Computed values

r2SCAN run on Ti4Ag3Au3 (space group Cmmm) (remark: doubtful: the cell and its end members may not have kept one structure) finished: mixing energy relative to Ti₂Au₃ and Ti₂Ag₃ in the I4/mmm structure = -30.14 meV/atom